First-principles data

| Crystal | Case | Functional | Remark | RA_doped − RA_clean [fΩ m²] | RA [fΩ m²] | R̄ [%] | Landauer conductance per unit area [×10¹⁵ S/m²] |
|---|---|---|---|---|---|---|---|
| Co at the symmetric (101̄2)[12̄10] tilt GB in Ru (hcp) | dopant on Ru site, 1.46 dopant atoms/nm² | PBEsol + Landauer transport | the same calculation in r2SCAN missed its lab check on pure metals' clean boundaries; what a magnetic solute adds depends strongly on the functional; the functionals differ on the solute's moment; may not be converged; its magnetic state is unsure | -0.017 | 0.527 | 47.8 | 0.9055 |